CaMg2Y3Te3Se3 in Cm
functional: r²SCAN
average distance from Ca to its 6 nearest neighbors: 3.024 Å
average distance from Mg to its 6 nearest neighbors: 2.876 Å

monoclinic Ca2 F3 H3 O3 Zn1 in Cm, monoclinic
functional: r²SCAN
average distance from Ca to its 6 nearest neighbors: 2.303 Å
average distance from Zn to its 6 nearest neighbors: 2.165 Å

CaMg2CdO4 in Cmmm
functional: r²SCAN
average distance from Ca to its 6 nearest neighbors: 2.259 Å